Computed values

| Formula | Space group | Theory | Formation energy [eV/atom] |
|---|---|---|---|
| Hg₄MgZnSe₄Te₂ | C222 | GAM | -0.24 |